interstitial H in loosely packed, low-density amorphous InGaZnO4 (5.24 g/cm³) (charge -1, as a hydroxyl whose O is bonded to In at 2.27 Å, In at 2.31 Å, In at 2.31 Å, with the next O 1.67 Å from H) was studied in DFT (r2SCAN) (remark: a learned potential made the glass; this method's wavenumbers just missed their lab check), where its harmonic O–H bond-stretching wavenumber equals 3089 1/cm, its O–H bond distance equals 0.997 Å and its net Bader charge of H equals 0.61 e.